NiCo₃Rh₂ (C2/m, No. 12), uniaxial strain ∥ [001]: +1% / r2SCAN / wavenumber of the lowest-lying optical phonon at the Brillouin zone centre (negative if imaginary) 117.6 cm⁻¹
Ni₃ZrB (Pm3̄m, No. 221) / r2SCAN / atomic volume 11.9 Å³/atom